1. ZnSnSi2O7 in No. 15, Zn_Sn⁰ center, 44-atom cell: AM05 net spin moment of the cell 1.998 μB, largest spin moment on one atom 0.232 μB
2. Ba5Bi2O2 in No. 12, Sn_Bi center, 1 in 8: DFT (r2SCAN) lattice constant a 14.22 Å, lattice constant b 5.643 Å, lattice constant c 8.118 Å, change in volume per atom -0.035 %
3. Na3ErCl6(010) surface in No. 14, 7.3 Å film: DFT-PBEsol mean distance to the nearest neighbour 2.622 Å, distance between the film's outermost nuclei 6.852 Å, shortest distance between two atoms 2.543 Å
4. BaSrSi(100) surface in No. 62, 4.2 Å film: DFT-PBEsol electron affinity 2.05 eV
5. MnAlSi(001) surface in No. 129, 5.7 Å film: hybrid DFT (HSE06) density of states within about 0.2 eV of the Fermi level 0.274 states/eV per atom, spin polarisation near the Fermi level 19.65 %, largest spin moment on one atom 3.511 μB
6. Li4OBr2(100) surface in No. 139, 9.7 Å film: WC (remark: doubtful: it includes the strain energy of another functional's geometry) surface energy 0.40 J/m²
7. SrBeSbH(11-20) surface in No. 156, 12.6 Å film: HISS+SOC ionization energy 4.62 eV
8. GaAl5As6 in No. 21, B_Al center (site 1 of 3), 1 in 10: DFT (r2SCAN) lattice constant a 5.609 Å, lattice constant b 16.78 Å, lattice constant c 5.613 Å, mean distance from the doped site to its 4 nearest neighbours 2.176 Å, change in volume per atom -3.706 %
9. Y2Zn6Ge3(10-10) surface in No. 189, 12.9 Å film: DFT (r2SCAN) surface energy 1.16 J/m²
10. Na3ScBr6 in P-31c, (0001) surface, 19.4 Å film: hybrid DFT (HSE06) theoretical band gap 4.57 eV
11. Pd3Au4Cu(010) surface in No. 12, 6.0 Å film: DFT (LDA) (remark: doubtful: it includes the strain energy of another functional's geometry) surface energy 2.00 J/m²
12. TiRu2Ni3Al4, (110) film, about 8 Å thick: DFT (r2SCAN) density of states within about 0.2 eV of the Fermi level 0.544 states/eV per atom